{"compound": "Na2HfI6", "space_group": "R-3", "method": "r²SCAN+D3(BJ)", "lowest zone-center optical phonon frequency (negative if imaginary) [cm-1]": 29.30}
{"compound": "HgCaI2", "space_group": "R-3m", "method": "DFT (LDA)", "lowest zone-center optical phonon frequency (negative if imaginary) [cm-1]": 27.64, "one-third of the trace of the high-frequency dielectric tensor": 4.819, "n_avg (long-wavelength limit, mean over directions)": 2.195, "ne − no": 0.123}
{"compound": "MoN2F4", "space_group": "P-1", "system": "pressure: 4 GPa", "method": "r²SCAN+rVV10", "lowest zone-center optical phonon frequency (negative if imaginary) [cm-1]": 42.86}
{"compound": "ZnBe2", "space_group": "Fd-3m", "method": "HISS+SOC", "lowest zone-center optical phonon frequency (negative if imaginary) [cm-1]": 171.3}